Calculated properties

According to r2SCAN, a Ga atom (bonded to 4 O at 1.82 to 1.86 Å) in amorphous oxide of Ga and Zn in the atomic ratio 5:1 (quenched, defect-free, sample ID 7) (remark: such values missed their lab check; a learned potential made the glass) has a quadrupole coupling C_Q of ⁷¹Ga of -9.5 MHz and a field-gradient asymmetry η of 0.29.

At the r2SCAN on r2SCAN+rVV10 geometries level, a Hf atom (in C9H24HfN3; bonded to 3 N, and to O of the surface) of the adsorbed product of the step O-H* + Hf(NEtMe)4 → O-Hf(NEtMe)3* + HNEtMe on hydroxylated α-Al2O3(0001), with 5.1 terminal OH and 5.1 bridging OH per nm² (coverage 0.73 per nm²) (remark: the product may have lower forms) shows a Bader charge of Hf (ground state) of 2.37 e, a Bader charge of Hf (with the core hole, counting its charge) of 2.40 e and an adsorbate's gain of Bader electrons with the core hole (which overstates the charge transfer) of 0.19.

At the transition-state theory on HSE06-D3(BJ)//r2SCAN+rVV10 level, the etch step (*O)3SiF + H2O(g) → (*O)2SiF(OH) + *OH (H2O breaking the Si-O back bond) on amorphous SiO2 with a surface F coverage of 4.1 nm⁻² (Si center, neighbors before reaction F (1.56 Å), O (1.61 Å), O (1.62 Å) and O (1.64 Å), scission of the 1.62 Å bond, 1.45 nm² cell) (remark: r2SCAN+rVV10 missed its lab check on barriers; one patch of a glass that a learned potential made; one site of one small amorphous model; the surface is metastable, as it has a lower form) shows a log10 of the rate of crossing the barrier in s⁻¹ (from the gas at 1 Torr, per free site, 25 °C) of -14.9, a log10 of the rate of crossing the barrier in s⁻¹ (from the gas at 1 Torr, per free site, 250 °C) of -7.7, a log10 of the rate of crossing the barrier in s⁻¹ (from the gas at 1 Torr, per free site, 600 °C) of -3.8, a log10 of the rate constant of crossing the barrier in s⁻¹ (from the adsorbed state, 25 °C) of -8.5 and a log10 of the rate constant of crossing the barrier in s⁻¹ (from the adsorbed state, 250 °C) of -0.1.

According to DD-PBE0 on HSE06 geometries, the (F_O–In_Hf) defect complex in monoclinic HfO2 (space group P21/c, monoclinic) (charge +1, spin 1/2, on the O site with 3 Hf at a mean 2.08 Å, about C1 symmetry, nucleus: O with 3 Hf at 2.04 to 2.19 Å, 2.77 Å from the atom with the most spin) (remark: the sign means little, as η is near 1) has a quadrupole coupling eQVzz/h of ¹⁷O of -1.49 MHz.

According to PBEsol ΔSCF on r2SCAN+rVV10 geometries, a Cl atom (bonded to Ga; one of 3 alike) of intact adsorbed GaCl3 on H_fcc/Ru(0001) at θ_H = 1 (adsorbed at an areal density of 0.99/nm²) (remark: its lab check passed, but had no case like this) has a core-level Cl 2p3/2 binding energy (from the Fermi level, calibrated to one measured line) of 197.63 eV.

According to r2SCAN, a Zn atom (bonded to 4 O; 2.58 Å from the defect) at interstitial H (charge -1; as a hydroxyl; nearest metals Ga at 2.5 Å, Zn at 2.6 Å, Ga at 2.7 Å, Zn at 2.7 Å and Zn at 2.9 Å) in amorphous oxide of Ga and Zn in the atomic ratio 2:1 (remark: such values missed their lab check; a learned potential made the glass; metals trap two of the electrons; includes a lasting rearrangement of the glass) has a quadrupole coupling C_Q of ⁶⁷Zn of -10.4 MHz and a field-gradient asymmetry η of 0.84.

According to r2SCAN molecular dynamics, the recoil ejection of N from the surface of molybdenum (110) (clean starting surface, added nitrogen coverage 1.2 nm⁻²) (outermost N atom with 4 N-Mo bonds to the surface, 6.955 eV recoil along the outward surface normal, 0.84 nm² cell, 0 K, single trajectory) has a gain in potential energy (at 5.74 fs) of 1.77 eV, a gain in potential energy (at 13.21 fs) of 4.61 eV, a gain in potential energy (at 25.07 fs) of 5.90 eV, a gain in potential energy (at 41.5 fs) of 6.33 eV and a gain in potential energy (at 61.15 fs) of 6.54 eV.

At the PBEsol at r2SCAN's lattice level, the (Hf_Y–H_i) defect complex in cubic Y2O3 (space group Ia-3, cubic) (charge state 0, C1 symmetry) shows a mean distance from H to 4 Y neighbours (for the defect's H) of 2.315 Å.

According to r2SCAN, H interstitial in 1:1:1 (In:Sn:Zn) amorphous In-Sn-Zn oxide (mean over O sites coordinated by 1 In and 3 Zn) (remark: a learned potential made the glass; not checked against measurements) has an energy relative to the average O site (charge +1) of -0.21 eV.

According to ωB97X-D3(BJ), the gas-phase reaction MoF6 + CH3CH2OH → Mo(CH3CH2O)F5 + HF has a Mo-F distance (reacting bond in the first reactant) of 1.82 Å, a Mo-F Mayer bond order (reacting bond in the first reactant) of 0.97, a Hirshfeld charge on the Mo in the first reactant of 1.15 e, a H-O distance (reacting bond in the second reactant) of 0.96 Å and a H-O Mayer bond order (reacting bond in the second reactant) of 0.98.

According to optB86b-vdW on r2SCAN geometries, Cd on Ta's site in Ta2C (space group P-3m1) (remark: not checked against measurements) has a solution energy (against bulk Cd and bulk Ta) of 3.69 eV.

According to r2SCAN, a Ga atom (bonded to 4 O; 3.85 Å from the defect) at interstitial H (charge +1; as a hydroxyl; nearest metals Ga at 2.3 Å, Zn at 2.3 Å, Ga at 2.4 Å, Ga at 2.5 Å and In at 2.8 Å) in amorphous In-Ga-Zn oxide (In:Ga:Zn = 1:4:1) (remark: such values missed their lab check; a learned potential made the glass; the sign means little, as η is near 1) has a quadrupole coupling C_Q of ⁷¹Ga of 17.3 MHz and a field-gradient asymmetry η of 0.92.

According to LAK on r2SCAN geometries, an O atom (bonded to 1 Ga and 2 Zn; 2.71 Å from the defect) at an O vacancy with one H 2.1 Å away (charge +1; as H on metal; the missing O was bonded to 3 Ga; the metals nearest to the vacant site are Ga at 1.9 Å, Ga at 2.2 Å, Ga at 2.4 Å, Zn at 2.6 Å and Zn at 2.7 Å) in amorphous oxide of Ga and Zn in the atomic ratio 1:2 (remark: such values missed their lab check; a learned potential made the glass) has a quadrupole coupling C_Q of ¹⁷O of -4.31 MHz.

At the HSE06 level, Tc_Mg in MgO (charge 0, spin 1/2, about D4h symmetry, nucleus: O with 6 Mg at 2.09 to 2.10 Å, 4.7 Å from the atom with the most spin, mean of 8 alike) shows an isotropic ¹⁷O hyperfine coupling a of -0.55 MHz, an axial ¹⁷O hyperfine coupling b (A∥ = a + 2b) of -0.21 MHz, a quadrupole coupling eQVzz/h of ¹⁷O of -0.05 MHz and a net spin on the atom (in its Voronoi cell) of 0.001 electrons.

According to LAK on r2SCAN geometries, an O atom (bonded to 1 In, 2 Ga and 1 Zn; 2.61 Å from the defect) at an O vacancy with one H 2.3 Å away (charge -1; as H on metal; the missing O was bonded to 2 In and 2 Zn; the metals nearest to the vacant site are Zn at 1.6 Å, In at 1.8 Å, Zn at 1.9 Å, In at 2.3 Å and Ga at 3.4 Å) in amorphous InGaZnO4 cooled from the melt at 270 K/ps (remark: such values missed their lab check; a learned potential made the glass; it may ionize in a larger cell; metals trap two of the electrons, and in HSE06 such forms are almost never as stable as charge +1; the sign means little, as η is near 1) has a quadrupole coupling C_Q of ¹⁷O of 1.96 MHz.

At the HSE06 level, the (As_N–Mg_Ga) defect complex in GaN (charge 0, spin 1/2, about C3v symmetry, nucleus: N with 4 Ga at 1.94 to 1.96 Å, 3.32 Å from the atom with the most spin, mean of 3 alike) shows a principal ¹⁴N hyperfine value (smallest in size) of 3.61 MHz, a principal ¹⁴N hyperfine value (middle in size) of 3.67 MHz, a principal ¹⁴N hyperfine value (largest in size) of 10.9 MHz and a core-polarization part of the isotropic ¹⁴N hyperfine coupling of -2.35 MHz.